YRh4CuSn2 (space group #166), 119Sn Mössbauer parameters by r2SCAN → isomer shift against CaSnO3 or SnO2 (Sn) 1.41 mm/s, quadrupole splitting (Sn) -0.58 mm/s, field gradient Vzz (Sn) 6.95 ×10²¹ V/m², field gradient's asymmetry (Sn) 0.00
Li2CaUSe4 (space group #10) by r2SCAN shifted to the HSE06 gap → refractive index at 589 nm (at 40° from a) 2.30, refractive index at 589 nm (at 20° from c) 2.49, refractive index at 589 nm (along b) 2.52
TiIrPd (space group #63) by r2SCAN → mean Bader charge (Ti) 1.57 e, mean Bader charge (Ir) -1.09 e, mean Bader charge (Pd) -0.48 e
Ni9RuGa2 (space group #123) by r2SCAN + spin-orbit coupling → magnetic anisotropy constant 0.32 MJ/m³, magnetic anisotropy energy 0.045 meV per magnetic atom, magnetic anisotropy field 1.5 T, magnetic hardness parameter 1.20, bound on the energy product 55 kJ/m³, spin magnetisation 0.53 T
LuTi2Ga4 (space group #139) by r2SCAN → resistivity times mean free path along worst axis 21.9 ×10⁻¹⁶ Ω m²
Pd7Au5 (space group #12) by r2SCAN → states at Fermi level with spin-orbit coupling 0.98 per eV per atom
Ca2ZrRh3 (space group Cmmm) by r2SCAN → width of hyperbolic range 0.00 eV, mean interband ε2 from 800 to 2500 nm 29
Zr2CuIn (space group #139) by r2SCAN → nearest neighbours (Zr–Cu) 2.74 Å, nearest neighbours (Cu–In) 2.79 Å, nearest neighbours (Zr–Zr) 3.13 Å